DFT results

Sr3Rh7Si2 in R-3m was studied in r2SCAN, where its V_zz(Si) equals -4.14 ×10²¹ V/m² and its Si quadrupolar asymmetry parameter η_Q equals 0.00.

Ti5NiRh4 in P4/mmm was studied in r2SCAN, where its V_zz(Ni) equals 1.78 ×10²¹ V/m², its Ni quadrupolar asymmetry parameter η_Q equals 0.00, its absolute value of the nuclear quadrupole coupling constant of nickel equals 6.99 MHz and its max. NQR freq. (Ni) equals 3.49 MHz.

Within r2SCAN, tetragonal SrCuSn₆ in #123 is found to have a V_zz(Sr) of 3.45 ×10²¹ V/m², a Sr quadrupolar asymmetry parameter η_Q of 0.00, an absolute value of the nuclear quadrupole coupling constant of strontium of 25.4 MHz, a max. NQR freq. (Sr) of 4.24 MHz, a V_zz(Cu) of -0.21 ×10²¹ V/m² and a Cu quadrupolar asymmetry parameter η_Q of 0.00.

Within r2SCAN, tetragonal ZrTi₂Nb in #123 is found to have a V_zz(Zr) of -4.43 ×10²¹ V/m², a Zr quadrupolar asymmetry parameter η_Q of 0.00, an absolute value of the nuclear quadrupole coupling constant of zirconium of 18.8 MHz, a max. NQR freq. (Zr) of 5.65 MHz, a V_zz(Ti) of 0.75 ×10²¹ V/m² and a Ti quadrupolar asymmetry parameter η_Q of 0.00.